{"formula": "Zr3Ir", "sg": "Pm-3n", "xc": "r²SCAN", "net spin moment [μB per atom]": 0.0}
{"formula": "lutetium neptunium fluoride LuNpF8", "sg": "P422", "xc": "r²SCAN", "remark": "the magnetic order is undecided", "net spin moment [μB per atom]": 0.2}